At the HSE06-D3//r2SCAN+rVV10 level, AlMe3 adsorbed on bare tetragonal SrTiO3(001), TiO2-ended (coverage 0.83 per nm², reacted: split into AlCH3 (on O and Sr) and 2 × CH3 (on Ti), 2 Al-C bonds opened) (remark: not checked against measurements; the real surface's reconstruction is left out; counts from the monomer, though the vapour can be largely dimers; other products may be lower) shows an energy of reactive adsorption from the gas phase, negative for exothermic adsorption of -3.61 eV.